Calculated properties

Calculations on interstitial B in MgZn7Se8 (space group F-43m) (an ordered alloy, with the pure elements as reservoirs) with DFT-HSE06 (remark: a lower state may be missing; not checked against measurements) yield a defect formation energy E^f for a mid-gap Fermi level of 4.00 eV, a ground-state defect charge for EF − EV = Eg/2 of 1 e, a defect formation energy at the valence band maximum (q = +1) of 2.75 eV, a defect formation energy at the valence band maximum (q = 0) of 4.71 eV and a defect formation energy at the valence band maximum (q = -1) of 6.99 eV.
Calculations on monoclinic (P21/c) Hf0.5Zr0.5O2 with Sc on 12.5% of the cation sites and Mo on 6.25% of the cation sites (stress-free, one quasi-random Hf13Zr13Sc4Mo2O64 cell) with r²SCAN+rVV10 yield a mass density of 7.436 g/cm3 and an effective frequency of the polar phonons of 341 cm^-1.
With rev-vdW-DF2//r²SCAN+rVV10, we obtain for AlEt3 adsorbed on fluorinated anatase TiO2(101), with 5.2 terminal F and 5.2 bridging F per nm² (coverage 0.86 per nm², intact) (remark: not checked against measurements; the gap nearly closes, so it's sensitive to the cell and method; counts from the monomer, though the vapour can be largely dimers; at best metastable, as a reacted form is lower in r2SCAN+rVV10) an adsorption energy, negative when adsorption is favourable of -1.33 eV.
With HSE06 on r²SCAN geometries, we obtain for an O atom (bonded to 1 In and 3 Zn at 1.94 to 2.15 Å) in non-crystalline In-Zn oxide of metal composition In:Zn = 1:3 (defect-free, quenched sample 7) (remark: such values missed their lab check; a learned potential made the glass) a C_Q(¹⁷O) of -1.70 MHz.
With HISS + transition-state theory with a kT/h prefactor, we obtain for an O vacancy near the interface of HfO2/SiO2 on Si(110) (1.5 Å into the amorphous HfO2 from interface 2, the first interface of SiO2 with HfO2, total charge +1, reaction: H in the O vacancy → the vacancy + H on a nearby anion) (remark: one path at one site in one model; not checked against measurements) a log10 of the ZPE-corrected forward rate constant in s⁻¹ at 125 °C of -18.9, a log10 of the ZPE-corrected forward rate constant in s⁻¹ at 400 °C of -5.7, a log10(k_rev/s⁻¹) with zero-point energy correction at 125 °C of 8.9 and a log10(k_rev/s⁻¹) with zero-point energy correction at 400 °C of 10.8.
With DD-r²SCAN, we obtain for the N_S defect in 2H-tungsten disulphide (net spin 1 μB at charge 0 and 0 μB at charge -1) (remark: depends on the cell's size; such values missed their lab check) a PL FWHM (0 K, electron capture, initial charge 0) of 0.05 eV and an emission bandwidth at 0 K for hole capture by a center of charge -1 of 0.04 eV.
Calculations on intact adsorbed SiCl4 on (2×1)-reconstructed Si(100) surface with one Si–NH₂ and one Si–H per dimer, all Si–NH₂ on the same side of the row (coverage 0.85 per nm²) with r²SCAN on r²SCAN+rVV10 geometries yield a ΔVL on adsorption with respect to the adsorbate-free substrate of 1.04 eV.
With r²SCAN+rVV10, we obtain for Ho-doped tetragonal (P42/nmc) Hf₀.₅Zr₀.₅O₂ with Ho on 12.5% of cation sites and compensating vacancies on 3.12% of O sites (stress-free, one quasi-random Hf14Zr14Ho4O62 cell) a V/N_cation of 33.61 Å³.
With LAK on r²SCAN geometries, we obtain for an O atom (bonded to 2 Ga and 1 Zn; 3.96 Å from the defect) (the higher in coupling of 2 such) at interstitial H (charge -1; as a hydroxyl; nearest metals Ga at 2.5 Å, Zn at 2.5 Å, In at 3.0 Å, In at 3.0 Å and Ga at 3.0 Å) in a-InGaZnO (In:Ga:Zn = 1:3:6) (remark: such values missed their lab check; a learned potential made the glass; it may ionize in a larger cell; metals trap two of the electrons, and in HSE06 such forms are almost never as stable as charge +1) a C_Q(¹⁷O) of 5.06 MHz.
With r²SCAN+rVV10, we obtain for one triplet O2 molecule in amorphous-phase TiSi₂O₆ (at one cell's lowest site, centred 3.2 Å from the nearest atom of the undisturbed glass, closest contact O to Ti 2.95 Å, at rest) (remark: a learned potential made the glass; bonds of the glass change; the search can miss sites where the gas takes an electron or reacts) a q_Bader(molecule) of -0.02 e, a retained fraction of the free molecule's spin moment, m/m_free of 0.99, a molecular bond length of 1.224 Å, a largest single-atom displacement of the glass network of 0.71 Å and a strain energy of the glass network of 0.02 eV.
With r²SCAN with HSE06 band edges, we obtain for the La_Bi defect in ferroelectric SBT (in the growth that favours it most, with chemical potentials relative to the elements of -6.27 eV for La and 0 eV for Bi) (remark: not checked against measurements) a defect formation energy at the valence band maximum (q = +4) of -3.44 eV, a defect formation energy at the valence band maximum (q = +3) of -2.52 eV, a defect formation energy at the valence band maximum (q = +2) of -1.67 eV, a defect formation energy at the valence band maximum (q = 0) of 0.12 eV and a defect formation energy E^f for a mid-gap Fermi level of 0.12 eV.
With DFT-r2SCAN, we obtain for S on O's site in cubic La2O3 (space group Ia-3) a d_min(S–La), q = -1 of 2.67 Å and a displacement of S from the lattice site in charge state -1 of 0.49 Å.
With r²SCAN+rVV10, we obtain for initially bare Si0.5Ge0.5(100), with buckled dimers (p(2×2)), after adsorbing 3.3 Cl per nm² (1.23 nm² cell) (remark: one random arrangement of the alloy) a Bader charge state (average net charge) of newly added Cl attached to 1 Si of -0.78 e and an average Cl-Si distance for added Cl with 1 bonded Si neighbors of 2.078 Å.
With DFT-HSE06, we obtain for Mg on Ga's site next to O on P's site in zinc-blende GaP (space group F-43m) (charge -1, spin 1/2, about Cs symmetry, nucleus: Ga with 4 P at 2.36 to 2.37 Å, 3.9 Å from the atom with the most spin) a spin density integrated over the atom's Voronoi cell of 0.020 electrons, a l = 0 projected spin population in the atom's PAW sphere of 0.006 electrons, a site-projected net spin of p character (PAW sphere) of 0.008 electrons and a d-orbital spin population in the atom's PAW sphere of 0.004 electrons.
With RPBE + defect scattering theory, we obtain for one extra P atom in orthorhombic titanium disilicide (TiSi₂) (space group Cmcm, no. 63) (having taken the site of one Si, which it pushed off) (remark: not checked against measurements; less reliable, as a host atom has left its site) an orientationally averaged specific residual resistivity (dilute limit) of 57.0 μΩ cm per at.%.
With DLPNO-CCSD(T)/CBS//B3LYP-D4 plus ωB97M-V/SMD solvation, we obtain for the aqueous cleavage of the Si-C bond of SiF3-CH=CH2 (a cluster model of a low-k film, as made or after a plasma) by acid hydrolysis with H3O⁺ (3 further explicit waters, etchant at 1 mol/L, associative path) (remark: this method missed its lab check; the change with temperature is unreliable; probably too high, as the hydronium must stay beside the bond) a log10 of the Eyring rate constant per bond (s⁻¹) at 80 °C and 1 M etchant of -13.3 and a log10 of the Eyring rate constant per bond (s⁻¹) at 160 °C and 1 M etchant of -10.5.